monoclinic WO2IBr in Cc, No. 9 by r2SCAN+rVV10 -> average QTAIM atomic volume of W 10.6 Å³, average QTAIM atomic volume of O 14.1 Å³, average QTAIM atomic volume of I 41.8 Å³, average QTAIM atomic volume of Br 35.7 Å³
junitoite (CaZn2Si2O7·H2O) by r2SCAN meta-GGA -> average QTAIM atomic volume of Ca 12.2 Å³, average QTAIM atomic volume of Zn 10.7 Å³, average QTAIM atomic volume of H 1.7 Å³, average QTAIM atomic volume of Si 2.8 Å³, average QTAIM atomic volume of O 15.6 Å³